Lu₂NbO₅(OH) [No. 2], ISPIN = 1; r2SCAN meta-GGA; crystallographic density D_x: 8.02 g/cm³; cohesive energy per atom: 6.61 eV per atom
LiTl₂ScCl₆ [No. 225]; r2SCAN+rVV10; crystallographic density D_x: 4.58 g/cm³; energy above the convex hull of competing phases: -8 meV/atom; cohesive energy per atom: 3.80 eV per atom [lab value: LiTl2ScCl6 (phase not stated): density = 4.43 g/cm³ (single crystal, undoped)]
AgAuPS₃ [No. 5]; r2SCAN+D4; crystallographic density D_x: 5.47 g/cm³
KLiCa2F6 [Pmc21]; r2SCAN meta-GGA; crystallographic density D_x: 2.38 g/cm³; cohesive energy per atom: 4.87 eV per atom
Mn(BF₄)F [No. 15]; r2SCAN+U; crystallographic density D_x: 2.72 g/cm³
KCl₃ [No. 123]; r2SCAN meta-GGA; crystallographic density D_x: 1.63 g/cm³; cohesive energy per atom: 2.33 eV per atom
Ge₂SbTe₂ [No. 8]; r2SCAN+D4; crystallographic density D_x: 6.06 g/cm³; energy above the convex hull of competing phases: 61 meV/atom
Lu₃HfN₄ [No. 221]; r2SCAN meta-GGA; crystallographic density D_x: 12.42 g/cm³; cohesive energy per atom: 6.85 eV per atom; total DOS at the Fermi energy: 0.12 per eV per atom
Rb2GeF6 [P63mc]; r2SCAN meta-GGA; crystallographic density D_x: 4.05 g/cm³; energy above the convex hull of competing phases: -63 meV/atom; cohesive energy per atom: 4.19 eV per atom
YCrFeGe2 [I-4m2]; r2SCAN meta-GGA; crystallographic density D_x: 6.71 g/cm³; energy above the convex hull of competing phases: 4 meV/atom; cohesive energy per atom: 4.45 eV per atom; total DOS at the Fermi energy: 0.44 per eV per atom
L10 VPt; DFT (PBE); crystallographic density D_x: 14.31 g/cm³; energy above the convex hull of competing phases: -55 meV/atom; cohesive energy per atom: 6.02 eV per atom; total DOS at the Fermi energy: 0.66 per eV per atom
Rb₆Tl₈O₆Te [No. 148]; r2SCAN+rVV10; crystallographic density D_x: 6.79 g/cm³; energy above the convex hull of competing phases: 86 meV/atom; cohesive energy per atom: 2.99 eV per atom